Simulation summary

Formula  Symmetry  System  Theory  Remark  Result
Ni adatom on Si-terminated fluorite NiSi2(311)  -  lowest-energy termination, no surface reconstruction  RPBE  the same calculation in r2SCAN missed its lab check on pure metals' adatoms; its lowest form is Ni on Si's site plus Si adatom; which defect holds an off-stoichiometry is unsure; a lower path may exist; a lower form of the defect may exist; this ideal face wouldn't be stable in equilibrium  sum of formation and migration energies for diffusion along [0-11], stoichiometric composition at 300 °C 1.16 eV; sum of formation and migration energies for diffusion across [0-11], stoichiometric composition at 300 °C 1.96 eV
AlIr  Pm-3m  V_IrV_Al  DFT (PBEsol)  the same calculation in r2SCAN missed its lab check on diffusion in compounds; pairs of vacancies form at almost no cost in this crystal; a lower path may exist  activation energy for diffusion (formation + migration), stoichiometric crystal at 300 °C 3.34 eV
Ru2Si  Pnma  Si on Ru's site paired with one Ru vacancy  DFT (PBEsol)  the same calculation in r2SCAN missed its lab check on diffusion in compounds; a lower path may exist  Q∥c (formation plus migration), stoichiometric crystal at 300 °C 4.07 eV
Rh2Si  Pnma  Rh_Si-V_Si pair  DFT (PBEsol)  the same calculation in r2SCAN missed its lab check on diffusion in compounds; a lower path may exist  Q∥c (formation plus migration), stoichiometric crystal at 300 °C 6.16 eV
Al2Ti  Cmmm  Al-Ti divacancy, with the a axis shorter than b  DFT (PBEsol)  the same calculation in r2SCAN missed its lab check on diffusion in compounds; a lower path may exist  Q∥c (formation plus migration), stoichiometric crystal at 300 °C 4.72 eV
palladium silicide (Pd2Si)  P-62m  Si_Pd-V_Pd pair  RPBE  the same calculation in r2SCAN missed its lab check on diffusion in compounds; its lowest form is 2 × Pd vacancy plus Si interstitial; a lower path may exist; may not be converged with the cell's size; the crystal distorts easily, so it may depend on the cell  activation energy for diffusion in the basal plane (formation + migration), stoichiometric crystal at 300 °C 3.05 eV
iridium monosilicide (IrSi)  Pnma  Si self-interstitial  RPBE  the same calculation in r2SCAN missed its lab check on diffusion in compounds; the perfect crystal would probably distort at 0 K; the crystal distorts easily, so it may depend on the cell; may not be converged with the cell's size  activation energy for diffusion along b (formation + migration), stoichiometric crystal at 300 °C 3.40 eV; Q∥c (formation plus migration), stoichiometric crystal at 300 °C 3.40 eV
Al3Ni5  Cmmm  Ni self-interstitial, with b the longer of the a and b axes  RPBE  the same calculation in r2SCAN missed its lab check on diffusion in compounds  Q∥c (formation plus migration), stoichiometric crystal at 300 °C 3.76 eV
Ti vacancy on the Si/Ti-terminated (001) surface of C49 TiSi2  -  unreconstructed surface  RPBE  the same calculation in r2SCAN missed its lab check on pure metals' adatoms; a lower path may exist; a lower form of the defect may exist; may not be converged with the cell's size; uses lower magnetic states in which it wasn't relaxed; this ideal face wouldn't be stable in equilibrium  sum of formation and migration energies for diffusion along [100], stoichiometric composition at 300 °C 2.75 eV